In₃Al₅GaN₉ (#143), two solute atoms far from each other by PBE → closest separation of the Ga atom pair 5.970 Å
GaSi₅N₈ (#2), two solute atoms far from each other by PBE → closest separation of the Ga atom pair 3.948 Å